Computed values

DFT-HSE06 gives Ca on Hf's site next to W on Hf's site in monoclinic HfO2 (P21/c) (charge -2, spin 1, about C1 symmetry, nucleus: W with 7 O at 1.97 to 2.21 Å, part of the defect and with the most spin) (remark: transition-metal guests' couplings missed their lab check; the orbital term is left out, and may be large; the isotropic part lacks core polarization; in a test radical the isotropic part was over 25% off the all-electron value) an axial part b of the tungsten-183 hyperfine interaction (A∥ = a<sub>iso</sub> + 2b) of 10.4 MHz.
rev-vdW-DF2 predicts that the band of the Si-O stretch of OH bonded to Hf and Si (one mode per cell) at the reacting site after the step Hf-O-H* + SiH(NMe2)3 → Hf-O-SiH(NMe2)2* + HNMe2 (earlier: HfCl4 binds at O-H and loses Cl as HCl, then H2O replaces the grafted group's Cl with OH, releasing HCl (three times)) on low-cristobalite SiO<sub>2</sub>(101) (single-silanol coverage: 4.9 nm⁻²) (1.6 nm² surface cell) (remark: not checked against measurements; the product may have lower forms) has a surface-normal component of the infrared intensity per cell of 38 km/mol.
TASK on r²SCAN geometries predicts that AlAs (F-43m) with 6.25% of the As atoms replaced by Ge (1.4×10²¹ cm⁻³) (neutral dopants in a periodic supercell, undoped r2SCAN lattice parameters, without SOC) (remark: not checked against measurements) has a ⟨E⟩ of the Ge p level in the valence band w.r.t. the valence band top of -0.53 eV, a bottom of the Ge p level in the valence band (above the valence band edge) of -0.73 eV, an E<sub>top</sub> of the Ge p valence-band level, E − E<sub>VBM</sub> of -0.21 eV, a filling of the Ge p level in the valence band of 99 % and a share on Ge of the Ge p level in the valence band of 32 %.
DFT-r2SCAN predicts that interstitial helium (He<sub>i</sub>) diffusion in Al (No. 225) (at the top of the highest barrier on the 3D diffusion pathway, 4 Al neighboring He) has a q<sub>Bader</sub>(He) of -0.22 e and a helium atomic volume V from Bader partitioning of 5.3 Å3.
DFT-r2SCAN predicts that vacancy-mediated beryllium diffusion in MoP (No. 187) (at a P lattice site with a paired P vacancy, rich limits bounded by the pure elements or by spontaneously forming vacancies, no competing compounds included) (remark: this method missed its lab check; diffusion in real samples may be far faster) has an activation energy for diffusion including vacancy formation in the molybdenum-rich limit of 3.92 eV and an activation energy for diffusion including vacancy formation in the phosphorus-rich limit of 5.34 eV.
r²SCAN on HSE06 geometries predicts that a complex of a nitrogen substitutional on oxygen and copper in an interstitial position in alpha-Al<sub>2</sub>O<sub>3</sub> (No. 167) (charge +2, spin 1, about C1 symmetry, nucleus: O with 1 Cu at 1.93 Å and 4 Al at 1.93 to 2.09 Å, 1.93 Å from the atom with the most spin, mean of 2 alike) has a local spin population from Voronoi analysis of 0.149 electrons.
r²SCAN+rVV10 gives an unsupported (110) nanosheet comprising 12 cationic layers of t-Hf<sub>0.5</sub>Zr<sub>0.5</sub>O<sub>2</sub> (P42/nmc) (indices defined for lattice constants 3.6, 3.6, 5.2 Å, hafnium and zirconium occupying alternate planes, nothing adsorbed) (remark: not checked against measurements; it may have no barrier to the lower form; only metastable) an average cation Bader charge in cation layer 1 from the surface (averaged over both surfaces) of 2.60 e, an average cation Bader charge in cation layer 2 from the surface (averaged over both surfaces) of 2.66 e, an average cation Bader charge in cation layer 3 from the surface (averaged over both surfaces) of 2.67 e, an average cation Bader charge in cation layer 4 from the surface (averaged over both surfaces) of 2.67 e, an average cation Bader charge in cation layer 5 from the surface (averaged over both surfaces) of 2.68 e and an average cation Bader charge in cation layer 6 from the surface (averaged over both surfaces) of 2.67 e.
r²SCAN molecular dynamics gives the recoil ejection of SiBr from the surface of surface formed when 1.7 Br atoms per nm² are added to clean Si(100) with p(2×2) dimer buckling (16.93 eV of recoil energy imparted along the outward normal to the entire SiBr moiety, attached via 3 Si–Si bonds with its Si lying 2.08 Å beneath the topmost atom, 1.18 nm² simulation cell, 0 K, single run) an E<sub>k</sub> of SiBr normal to the surface (t = 77.82 fs) of 8.33 eV, an E<sub>k</sub> of SiBr normal to the surface (t = 91.34 fs) of 8.03 eV and an E<sub>k</sub> of SiBr normal to the surface (t = 104.44 fs) of 7.92 eV.
DFT-r2SCAN predicts that In at the Σ13 (510)[001] symmetric tilt grain boundary in bcc Mo (most stable site, one solute atom per 0.76 nm²) has a distance between the indium solute and its closest molybdenum neighbor of 2.98 Å, a QTAIM charge of the In solute of 0.01 e and a V<sub>Vor</sub>(In solute) of 20.1 Å3.
r²SCAN on HSE06 geometries gives a bismuth substitutional on gallium in beta-Ga<sub>2</sub>O<sub>3</sub> (No. 12) (charge +1, spin 1/2, on the Ga site with 6 O at a mean 2.00 Å, about Cs symmetry, nucleus: O with 3 Ga at 1.89 to 2.13 Å and 1 Bi at 2.20 Å, 2.2 Å from the atom with the most spin) (remark: in a test radical the isotropic part was over 25% off the all-electron value) a ¹⁷O Fermi contact term of -48.1 MHz and an anisotropic part b of the ¹⁷O hyperfine interaction (A∥ = a<sub>iso</sub> + 2b) of -17.0 MHz.
optB88-vdW//rev-vdW-DF2 gives H<sub>2</sub>O<sub>2</sub>* dissociation to 2 OH* on Ir(111) with 1.9 ethylcyclopentadienyl (EtCp) per nm² (supercell area of 1.61 nm²) (remark: the same calculation in rev-vdW-DF2 missed its lab check on clean surfaces' barriers; it binds differently on the clean surface; the clean surface's cell may differ in width) a transition-state destabilization relative to the clean surface, both energies referenced to the gas (positive = less stable) of -0.15 eV.
RPBE//rev-vdW-DF2 predicts that cyclo[CH<sub>2</sub>CHCHCHCHCHCHCH]_ads → cyclo[CCHCH<sub>2</sub>CHCHCHCHCH]_ads + H_ads at the rhodium (100) surface (remark: not checked against measurements) has a ΔE<sub>r</sub> (each adsorbed species calculated separately) of 0.39 eV.
r²SCAN+rVV10 + SOC predicts that As_Se in free-standing monolayer 1T-SnSe<sub>2</sub> (remark: the same atoms are lower as another defect; such values missed their lab check) has a (2+/+) charge transition level above the VBM of -0.66 eV, a (2+/+) charge transition level below the CBM of 1.74 eV, a vacuum-aligned ε(+2/+1) of -6.96 eV, a (+/-) charge transition level above the VBM of 0.58 eV, a (+/-) charge transition level below the CBM of 0.49 eV and a vacuum-aligned ε(+1/-1) of -5.71 eV.
TASK gives an O-vacancy–2H complex near the interface of an Al<sub>2</sub>O<sub>3</sub> overlayer on GaN(0001) (a-Al<sub>2</sub>O<sub>3</sub>/GaN(0001) Ga-face, interface 1, 0.8 Å into the a-Al<sub>2</sub>O<sub>3</sub>) (remark: one site in one model; one charge is only metastable; the passivant doesn't stay bonded at the defect; the same calculation in HSE06 missed its lab check) a thermodynamic charge transition level ε(+3/+2) referenced to the GaN valence band maximum of -0.91 eV.
DFT-r2SCAN gives a complex of a beryllium substitutional on gallium and a gallium-site vacancy in hexagonal GaN (total magnetic moment 3 μB for q = -1 and 2 μB for q = -2, metastable configuration at q = -2) (remark: the spin is unsure; such values missed their lab check) a reorganization energy in charge state -1, from the optimized geometry of charge state -2 of 0.37 eV, a S<sub>HR</sub> in charge state -1, from the geometry of charge state -2 of 8.6, an effective harmonic phonon energy of the q = -1 potential energy curve in the -1/-2 configuration coordinate diagram of 32 meV, a reorganization energy in charge state -2, from the optimized geometry of charge state -1 of 0.35 eV, a S<sub>HR</sub> in charge state -2, from the geometry of charge state -1 of 7.6 and an effective harmonic phonon energy of the q = -2 potential energy curve in the -1/-2 configuration coordinate diagram of 34 meV.
r²SCAN + T-matrix and Boltzmann transport gives Cr on Zn's site in wurtzite ZnO (P63mc) (charge +1, 3 unpaired electrons, no free-carrier scattering, 1e20 defects/cm³) (remark: this method missed its lab check on dopants that give free carriers; the defect's scattering is probably a little low; leaves out scattering by the defect's spin or reorientation) an average inverse relaxation time for phonon-defect scattering at 1.5 THz of 9.8 ns⁻¹, an average inverse relaxation time for phonon-defect scattering at 2 THz of 35 ns⁻¹, an average inverse relaxation time for phonon-defect scattering at 3 THz of 28 ns⁻¹ and an average inverse relaxation time for phonon-defect scattering at 4 THz of 22 ns⁻¹.